## Q³ α-cristobalite SiO$_{2}$(101) surface (4.9 SiOH nm⁻²), band of the Si-O stretch of OH bonded to Si (mixed with the bend of OH bonded to Si; motion of the slab's own bonds; the lower in wavenumber of 2 such; one mode per cell) at the reacting site before the step O-Hf(C5H5)2Cl* + H2O → O-Hf(C5H5)2(OH)* + HCl (earlier: HfCp2Cl2 binds at O-H and loses Cl as HCl), 1.6 nm² cell
GGA-PBEsol results
average length of the stretching bonds: 1.635 Å